Calculated properties

## Y2Sc2InN5 in R3m, +1.5% biaxial strain in the (0001) plane
DFT-PBEsol results
effective mass of electrons: 0.35 m0

## InNbCS in R3m
DFT-PBEsol results
effective mass of electrons: 0.57 m0

## Au2PbS3 in Cc, under uniaxial strain of +1% in the [010] direction, other dimensions fixed
DFT-PBE results
effective mass of electrons: 0.34 m0

## sulvanite-type Cu3NbS4, +1% [001] uniaxial strain
DFT-PBEsol results
effective mass of electrons: 1.18 m0